Computed values

| crystal | symmetry | case | functional | mean density of states in a window of roughly ±0.4 eV centred on E_F [states/eV per atom] |
|---|---|---|---|---|
| Li₃Ag | Fm3̄m | neutral missing Ag atom (V_Ag), supercell of 32 atoms | PBE+D3(BJ) | 0.368 |